At the r²SCAN level, Bi2Ni3Se2 (space group R-3m) shows a mean interband ε2 from 800 to 2500 nm of 25.
At the r²SCAN+rVV10 level, Br6KTlZr (space group P-31c) shows a quadrupole coupling size (Br) of 95.6 MHz and a highest NQR line (Br) of 51.8 MHz.
At the r²SCAN level, GaHfTe (space group P4/nmm) shows a field gradient Vzz (Ga) of -9.65 ×10²¹ V/m², a field gradient's asymmetry (Ga) of 0.00, a quadrupole coupling size (Ga) of 39.9 MHz, a highest NQR line (Ga) of 19.9 MHz, a field gradient Vzz (Hf) of -2.09 ×10²¹ V/m² and a field gradient's asymmetry (Hf) of 0.00.
According to r²SCAN+rVV10, Bi8PdSr4 (space group Pmm2) has a states at the Fermi level per eV per atom of its element (Sr 4d) of 0.19, a states at the Fermi level per eV per atom of its element (Pd 4d) of 0.26, a states at the Fermi level per eV per atom of its element (Bi 6s) of 0.029 and a states at the Fermi level per eV per atom of its element (Bi 6p) of 0.38.
According to r²SCAN, Ga4Hf2Ti3 (space group P2_1/c) has an electrons per atom (filled shells, Hf 5d) of 3.0, a band centre from the Fermi level (filled shells, Hf 5d) of -1.83 eV, an electrons per atom (filled shells, Ti 3d) of 2.8, a band centre from the Fermi level (filled shells, Ti 3d) of -1.32 eV, an electrons per atom (filled shells, Ga 4s) of 1.1 and a band centre from the Fermi level (filled shells, Ga 4s) of -6.70 eV.
According to r²SCAN, GaZn (space group Cmcm) has a mean Bader basin volume (Zn) of 14.6 Å³ and a mean Bader basin volume (Ga) of 17.4 Å³.
According to r²SCAN, Sc4ZrNi2Bi (space group I4/mcm) has a nearest neighbours (Ni–Ni) of 2.67 Å, a nearest neighbours (Sc–Ni) of 2.71 Å, a nearest neighbours (Zr–Ni) of 2.71 Å and a nearest neighbours (Sc–Bi) of 3.07 Å.
At the r²SCAN level, Ca5N6Ti2 (space group P-1) shows a gap slope with pressure of 26.8 meV/GPa, a calculated gap slope with log volume of -2.51 eV, a calculated least direct gap slope with log volume of -3.49 eV and a hydrostatic bulk modulus of 93.6 GPa.